Crystal	Space group	Functional	Enthalpy of formation [eV atom⁻¹]
Al3HNi3Y3	P-6	DFT (r2SCAN)	-0.59